Simulation summary

We ran r²SCAN+rVV10 on the band of the antisymmetric Si-H stretch of SiH2 bonded to C and Si (one mode per cell) at the reacting site before the step SiH2CH3* → SiH* + CH4(g) (at two bonded surface atoms (Si-SiH2CH3 and Si-H)) on Si(110) with adsorbed H covering the rest of the surface (1.3 nm² per periodic cell) and found that its d_avg of the bonds involved in the stretching mode is 1.486 angstrom and its k∥ (Cartesian, interatomic, along the bond) is 16.4 eV/Å².
We ran r²SCAN+rVV10 on the band of the C-H stretch of CH2 bonded to C and N (the higher in wavenumber of 2 such; one mode per cell) at the reacting site before the step O-H* + O-Hf(NEtMe)3* → (O)2Hf(NEtMe)2* + HNEtMe (earlier: Hf(NEtMe)4 binds at O-H and loses NEtMe as HNEtMe) on amorphous SiO2 with 4.1 OH per nm² (1.5 nm² cell) (remark: one small patch, and a learned potential made the glass) and found that its d_avg of the bonds involved in the stretching mode is 1.099 angstrom and its k∥ (Cartesian, interatomic, along the bond) is 28.1 eV/Å².